| Formula | Space group | Case | Method | E (small strain) [GPa] |
|---|---|---|---|---|
| titanium dioxide | I4<sub>1</sub>/amd | anatase structure, in tension along [110], other stresses relaxed | DFT (r2SCAN) | 182 |
| BP | F-43m | in tension along [100], other stresses relaxed | DFT (r2SCAN) | 338 |
| silicon carbide | P6<sub>3</sub>mc | wurtzite structure, in tension along [0001], other stresses relaxed | DFT (r2SCAN) | 571 |